Task: estimate the HSE06 result for N at an interstitial site (Nᵢ) in hafnium silicate (I4₁/amd) (remark: the guest may have taken a host atom's site; this charge state isn't settled).
Answer: shortest N–O bond length, q = +5 1.22 Å

Task: estimate the HSE06 result for N at an interstitial site (Nᵢ) in antiferroelectric lead zirconate.
Answer: shortest N–O bond length, q = +5 1.35 Å, shortest N–O bond length, q = +3 1.25 Å, shortest N–O bond length, q = 0 1.36 Å and shortest N–O bond length, q = -1 1.45 Å